First-principles data

SrZrO$_3$ (No. 62) by DD-r²SCANH → median energy of the optical transitions 11.06 eV
Sr$_3$BSbO$_3$ (No. 194), Se$_{\mathrm{Sb}}$, 1/6 substitution by DFT (PBEsol) (remark: doubtful: the moment doesn't fit the electron count, so bands are partly filled on this k-mesh) → net spin moment of the cell 0.889 μB, largest spin moment on one atom 0.019 μB
Hf$_3$SnO$_8$ (No. 3) by hybrid DFT (HSE06) → calculated widest gap near the Fermi level 5.516 eV, calculated gap between filled and empty levels 5.516 eV
Sc15BiTe4Se4 (P1) by hybrid DFT (HSE06) → density of states within about 0.4 eV of the Fermi level 0.647 states/eV per atom